First-principles data

Q: What does r²SCAN give for Sc3S2 [R-3m, no. 166]?
A: The shear modulus G is 46 GPa and the E-modulus is 118 GPa.

Q: What does r²SCAN give for Ir3S8 [R-3, no. 148]?
A: The shear modulus G is 89 GPa and the E-modulus is 216 GPa.

Q: What does r²SCAN give for MgOsO4 [Cmmm, no. 65]?
A: The shear modulus G is 86 GPa and the E-modulus is 221 GPa.

Task: estimate the r2SCAN+rVV10 result for Mg2HgSe3 [P-4m2, no. 115].
Answer: shear modulus G 15 GPa and E-modulus 42 GPa

Task: estimate the r²SCAN result for ScTi7Nb8C16 [P-1, no. 2].
Answer: shear modulus G 208 GPa and E-modulus 500 GPa

Q: What does LDA give for MgGa2GeN4 [I-42m, no. 121]?
A: The shear modulus G is 98 GPa and the E-modulus is 250 GPa.

Task: estimate the r2SCAN+rVV10 result for Zr5CuPb3 [P63/mcm].
Answer: shear modulus G 69 GPa and E-modulus 172 GPa

Q: What does r²SCAN give for SmNi3Zn9 [C2/m, no. 12]?
A: The shear modulus G is 50 GPa and the E-modulus is 130 GPa.

Task: estimate the r²SCAN result for CuMg8Al15O32 [R-3m].
Answer: shear modulus G 104 GPa and E-modulus 266 GPa

Task: estimate the r²SCAN result for ScZr4N5 [I4/m, no. 87].
Answer: shear modulus G 167 GPa and E-modulus 411 GPa

Task: estimate the r2SCAN+U result for Fe3TiO6 [P1, no. 1].
Answer: shear modulus G 75 GPa and E-modulus 200 GPa

Task: estimate the GGA-PBEsol result for Hf4BN2 [Cmcm, no. 63].
Answer: shear modulus G 127 GPa and E-modulus 319 GPa

Task: estimate the r²SCAN result for PdTl [P6_3/mmc, no. 194].
Answer: shear modulus G 21 GPa and E-modulus 59 GPa

Q: What does r²SCAN give for Ni31In [I4/mmm, no. 139]?
A: The shear modulus G is 95 GPa and the E-modulus is 247 GPa.

Q: What does r2SCAN+rVV10 give for La4Bi3Br [I4/mmm]?
A: The shear modulus G is 28 GPa and the E-modulus is 71 GPa.

Q: What does r2SCAN+rVV10 give for HfGe2O6 [P4_2/mnm, no. 136]?
A: The shear modulus G is 128 GPa and the E-modulus is 328 GPa.